DFT results

| formula | space group | case | theory | remark | activation energy for NH3* dissociation (ML potential energies and geometries) [eV] | transition-state energy for NH3 dissociation (MLIP energies and geometries) [eV] | MLIP energy of adjacent coadsorbed NH3 fragments (MLIP-relaxed structures) [eV] |
|---|---|---|---|---|---|---|---|
| Co3WN4 | Pmn21 | (210) surface | PET-MAD, on structures that it relaxed and DFT didn't | on (210), N next to Co, H to N | 1.05 | -0.21 | -0.54 |